- Li2TiMoO6 (space group No. 123): GGA-PBE cell length a 3.851 Å, unit-cell parameter c 7.735 Å, ρ_calc 3.672 g/cm3, average nearest-neighbor distance 1.990 Å
- CdI2-type hafnium diselenide, (0001) in-plane biaxial strain of +1.5%: PBE+D3(BJ) cell length a 3.771 Å, unit-cell parameter c 6.030 Å, ρ_calc 7.521 g/cm3, average nearest-neighbor distance 2.681 Å, smallest first-neighbour distance of selenium 2.681 Å, maximum first-shell bond length around selenium 2.681 Å [experiment: unstrained HfSe2 (CdI2 type, P-3m1): a = 3.748 Å; unstrained HfSe2 (P-3m1): density = 7.46 g/cm³]